La3FeAl2O9 [P4/mmm] | PET-OMat-S (machine-learned potential) | volume 11.2 Å³/atom
ThRu2Ge2 [I4/mmm] | PET-OMat-S (machine-learned potential) | volume 18.5 Å³/atom
MoOS [P4/nmm, #129] | PBE+D3(BJ) | volume 13.4 Å³/atom
SnSi₃O₈ [P2/m, #10], -1.6% biaxial strain in the (001) plane | rigid-ion Morse (force field) | volume 9.0 Å³/atom